{"compound": "Pd2PtB", "space_group": "Pnma", "method": "r²SCAN", "K_0 [GPa]": 210}